| Compound | System | Method | Hydrogen–chlorine distance for the bond that the reaction forms [angstrom] | Hydrogen-chlorine bond order from Mayer analysis for the bond that the reaction forms |
|---|---|---|---|---|
| reactant complex of the gas-phase reaction HfCl4 + cyclo[NHSiH2NHSiH2] → Hf(cyclo[NSiH2NHSiH2])Cl3 + HCl | singlet; second reactant: a molecular model of a silazane ring of two Si; surface modeled: silicon nitride | ωB97X-D3(BJ) | 3.00 | 0.00 |